First-principles data

Task: estimate the r²SCAN result for C interstitial migration in RuTi (space group Pm-3m) (at the highest saddle for diffusion in three dimensions, C next to 2 Ti and 2 Ru).
Answer: lower C vibrational frequency ħω normal to the jump path in a rigid host lattice 75 meV and higher vibrational energy ħω of C perpendicular to the migration path (host atoms fixed) 93 meV

Q: What does RPBE give for C trapped at a vacancy in Co (space group P63/mmc) (ferromagnetic, C next to 5 Co)?
A: The lowest of the three local vibrational mode energies of C (host atoms fixed) is 41 meV, the ħω_2 of C in the frozen host (ω1 ≤ ω2 ≤ ω3) is 79 meV and the highest C vibrational frequency ħω in the rigid-lattice approximation is 81 meV.